Compound; Space group; System; Theory; Remark; Result
Pt(MeCp)Me3 adsorbed on bare TiN(111), ending in Ti; -; coverage 1.08 per nm², intact; rev-vdW-DF2; "partly dissociated, with a bond stretched by over 18%; may include a change of the slab's magnetic state; at best metastable, as a reacted form is lower in r2SCAN+rVV10"; closest bonding distance of adsorbate C to surface Ti 2.07 Å
an As dangling bond (backed by one Al, one Ga and one In) near the interface of Al2O3 on As-terminated In0.5Ga0.5As(001); -; 1.1 Å into the In0.5Ga0.5As from interface 1, the upper As-terminated (001) face of In0.5Ga0.5As against Al2O3, total charge 0, reaction: among the atoms of As• + H2O, a step that breaks O-H and forms As-H; HSE; "one path at one site in one model; a more direct path may be much lower; may include a change elsewhere in the stack; not checked against measurements"; saddle-point energy relative to the neutral dangling bond and H2O at infinite separation 0.14 eV
gaseous MoCp2H⁺; -; triplet, cation of: bis(cyclopentadienyl)hydridomolybdenum; ωB97X-D3(BJ); -; ZPVE 4.883 eV
Ru(0001) precovered with 1/4 ML O in hcp hollow sites (2×2) after adsorption of 11.9 Cl atoms per nm²; -; 1.01 nm² cell; r2SCAN+rVV10; "a rebuilt layer, which a real surface needn't reach; from a provisional projection"; "average ICOHP of intact back bonds to O and Ru before modification, for surface Ru that bonds to 1 added Cl -1.65 eV; average ICOHP per intact back bond to O or Ru on the modified surface, for surface Ru coordinated by 1 added Cl -1.64 eV"
bare Mo(110) slab; -; "MoCl5 adsorbed on a full inhibitor layer of bis(dimethylamino)dimethylsilane (bound by SiMe2(NMe2)2 → SiC6H17N2* + ½ H2; 2.0 per nm²), 1.54 nm² cell, gas at 10 Pa"; transition-state theory on r2SCAN+rVV10; "not checked against measurements; the adsorbed precursor is ionized, so this holds only at about one per cell; with estimated vibrations"; log₁₀ of the equilibrium fractional surface coverage of the undissociated molecule at 400 °C, reactions excluded 0.0
HfSiO4; I41/amd; vacancy of Hf, charge -1, spin 1/2, about C1 symmetry, nucleus: Hf with 8 O at 2.09 to 2.28 Å, 4.23 Å from the atom with the most spin; HSE; "this charge is never the stable one; the isotropic part lacks core polarization"; "¹⁷⁷Hf principal hyperfine coupling constant (smallest in magnitude) -0.95 MHz; hafnium-177 hyperfine interaction tensor eigenvalue with the middle absolute value -1.29 MHz; ¹⁷⁷Hf principal hyperfine coupling constant (largest in magnitude) -1.38 MHz"
unsupported 6-cation-layer Hf0.5Zr0.5O2 (001) slab cleaved from the monoclinic P21/c phase; -; Hf and Zr in alternate planes, with 1 × (O added as a peroxide) on each face per 27 Å² cell; one-shot HSE06 on r2SCAN+rVV10 orbitals and geometries; "not checked against measurements; the k-mesh can miss a band edge"; "electron affinity from the bulk band edge for the surface with the higher vacuum level 3.10 eV; bulk-based EA of the surface with the lower E_vac 2.77 eV"
a-SiO2 (4.1 OH/nm²); -; "RuO4 adsorbed on a full inhibitor layer of trimethoxy(propyl)silane (bound by Si(nPr)(OMe)3 + H* → SiC5H13O2* + CH4O; 2.8 per nm²), less one molecule per cell,, 1.45 nm² cell"; r2SCAN+rVV10; "one patch of a glass that a learned potential made; the slab has a lower form"; "minimum Ru(molecule)–O(inhibitor) distance 3.17 Å; precursor Ru height above the top non-hydrogen atom of the undisturbed layer -2.1 Å; q_Bader of the adsorbed molecule -0.06 e"
polar o-HfO2 with 18.8% of the cations replaced by Nd and 4.69% of the O sites left vacant as compensation; -; stress-free, one quasi-random Hf26Nd6O61 cell; r2SCAN+rVV10; the polar phase is strongly distorted; "Bader charge of Nd (average) 2.21 e; Bader charge of Hf (average) 2.71 e; Bader charge of O (average) -1.37 e"
CoSi; P213; free-standing 0.75 nm diameter [111] nanowire, 32 atoms per repeat, as Co16Si16; PBEsol on rescaled r2SCAN geometries; "this method missed its lab check on elements' work functions; partly reconstructed from the ideal cut"; work function Φ 4.63 eV
monoclinic (P21/c) HfO2 with La on 6.25% of the cation sites and compensating vacancies on 1.56% of the O sites; -; clamped to the polar phase's (111) plane at -3% biaxial strain, in its own lowest orientation, one quasi-random Hf30La2O63 cell; GGA-PBEsol; not checked against measurements; "pseudocubic lattice parameter, shortest axis 5.072 Å; length of the middle pseudocubic axis 5.133 Å; longest pseudocubic lattice parameter 5.302 Å"
4H-silicon carbide; -; Ni at the Si position, 4H polytype, charge 0, spin 1, on the hexagonal site of Si, about Cs symmetry, nucleus: C with 3 Si at 1.87 to 1.91 Å and 1 Ni at 1.95 Å, 1.95 Å from the atom with the most spin, mean of 2 alike; PBEsol on HSE06 geometries; -; "¹³C Fermi contact term a 4.94 MHz; dipolar part of the ¹³C hyperfine interaction, (A∥ − A_iso)/2 -3.06 MHz; spin density integrated over the atom's Voronoi cell 0.091 electrons"
O at an interstitial site in low-density amorphous InGaZnO4, ρ = 5.53 g cm⁻³; -; charge -1, with O bonded to Zn at 1.95 Å, In at 2.12 Å; r²SCAN; a learned potential made the glass; Bader charge on that O atom -0.89 e
gas-phase dissociative ionization e⁻ + SnMe3Ph → SnMe3 + Ph⁺ + 2 e⁻; -; -; r2SCAN-D4//ωB97X-D3(BJ); not checked against measurements; thermochemical threshold at 0 K 11.34 eV
polar o-Hf0.5Zr0.5O2 with 3.12% of the cations replaced by Sr and 1.56% of the O sites left vacant as compensation; -; (111) film at +3% biaxial strain, one quasi-random Zr16Hf15SrO63 cell; HSE06 on r2SCAN+rVV10 geometries; not checked against measurements; calculated band gap (counting any defect levels) 5.17 eV
gaseous AlH2(OEt); -; name: ethoxodihydridoaluminium; ωB97X-D3(BJ); -; "Al–H distance (center to ligand) 1.582 Å; Al–O separation 1.690 Å; H-Al-H bond angle 125 °; smallest hydrogen–aluminum–oxygen angle 117 °; largest H–Al–O bond angle 119 °"
loss of CF3 from Al(CF3)Cl to give AlCl in the gas phase; -; -; ωB97M-V//ωB97X-D3(BJ); not checked against measurements; bond dissociation energy at 0 K 1.18 eV
perovskite BaZrO3 with 1 Ca for Ba in 8 formula units; -; stress-free, space group Pm, pseudocubic axes a ≤ b ≤ c; DFT-LDA; "the same calculation in r2SCAN+rVV10 missed its lab check; the cell is polar, so this may be a frozen ferroelectric's response"; "ω_soft (E ∥ a) 124 cm⁻¹; frequency of the soft mode polarized along b 211 cm⁻¹; polar soft-mode frequency ωSM along c 211 cm⁻¹; fractional soft-mode contribution to ε_ion along a 0.13; ratio of the soft-mode dielectric strength to the ionic permittivity along b 0.18; fraction of the c-axis ionic permittivity due to the soft mode 0.12"
gas-phase reaction Sc(nPr)Cl2 → ScCl2 + nPr; -; -; ωB97M-V//PBE0-D3(BJ); not checked against measurements; "BDE_298 279.0 kJ/mol; ΔG (298 K, 1 bar) 224 kJ/mol; ΔG (500 K, 1 bar) 185 kJ/mol; ΔG (700 K, 1 bar) 147 kJ/mol"
aq. reaction producing SiF(OH)(CH3)2 + SiH3(OH) from SiF(CH3)2(OSiH3) + H2O; -; undissociated molecules at 1 mol/L in pure water, no explicit solvent; DLPNO-CCSD(T)/CBS//B3LYP-D4 plus ωB97M-V/SMD solvation; checked against only a few measurements; G(products) − G(reactants) at 25 °C 7.5 kJ/mol
TaF4(CO) + F⁺ + 2e⁻ channel in the electron ionization of gas-phase TaF5(CO); -; -; r2SCAN-D4//ωB97X-D3(BJ); not checked against measurements; thermochemical threshold at 0 K 23.33 eV
gaseous IrCp(CO)(OH2)⁺; -; doublet, cation of: aqua(carbonyl)(cyclopentadienyl)iridium; ωB97X-D3(BJ); -; "minimum center–ligand bond length r(Ir–C) 1.905 Å; longest Ir–C distance from the central atom to a ligand 2.247 Å; Ir–O distance (center to ligand) 2.144 Å; θ(C-Ir-Cp) 130 °; θ_C-Ir-O 95 °; angle between the Ir–Cp centroid vector and the Ir–O bond 135 °"
ZrTi2Ga4; I4/mmm; r2SCAN structure; r2SCAN + Boltzmann transport with a constant mean free path; not checked against measurements; "orbital contribution to the transverse MR ratio (3-axis avg., B·λ = 100 T·nm) 0.90 %; orbital contribution to the transverse MR ratio (3-axis avg., B·λ = 1000 T·nm) 33 %; longitudinal orbital magnetoresistance Δρ/ρ at Bℓ = 100 T nm, averaged over three axes 0.34 %; longitudinal orbital magnetoresistance Δρ/ρ at Bℓ = 1000 T nm, averaged over three axes 9.6 %"
a free-standing (110) film of 3 cation layers cut from α-PbO2-type (Pbcn) SnO2; -; indexed on a 4.7 × 5.7 × 5.2 Å cell, bare; r2SCAN on r2SCAN+rVV10 geometries; not checked against measurements; "surface energy γ (mean of both faces) 1.50 J m⁻²; total energy minus that of the bulk rutile (P42/mnm) phase 655.3 meV per cation; bulk energy of the corresponding polymorph with respect to rutile (P42/mnm) 50.4 meV per cation; abs. face-to-face vacuum-level offset 0.00 eV"